{"formula": "tetragonal Si1 Te1 Zr1", "sg": "#129", "case": "-3% strain along the [110] axis, no transverse cell relaxation", "xc": "HSE06", "calculated band gap [eV]": 0.00}
{"formula": "wurtzite AlN", "case": "using the GaN cell parameters", "xc": "WC", "calculated band gap [eV]": 3.48, "experimental value": "unstrained AlN (wurtzite, P63mc): band gap = 6.2 eV (298 K)"}
{"formula": "Cs2AuInCl6", "sg": "Pmn21", "xc": "PBE", "calculated band gap [eV]": 0.94}
{"formula": "hexagonal C1 Sn1", "sg": "#186", "xc": "HSE03", "calculated band gap [eV]": 1.59}